Computed values

| Formula | Symmetry | Case | Functional | Surface energy [J/m2] |
|---|---|---|---|---|
| Sc4Ru2ZnAl | P4/mmm | (211) surface | DFT-r2SCAN | 1.68 |